r2SCAN meta-GGA run on diamond cubic Si (#227), (Al_Si–Co_i) defect complex, charge 0, C3v symmetry, atom: the defect's Al, with 4 Si and 1 Co as neighbours (remark: further local modes may be missing) finished: single-atom spring constant k_max along the stiffest direction with all other atoms clamped = 17.7 eV/Å², second-largest eigenvalue of the single-atom Hessian (all other atoms frozen) = 8.32 eV/Å², self-force constant along the softest principal axis with the rest of the lattice frozen = 8.32 eV/Å²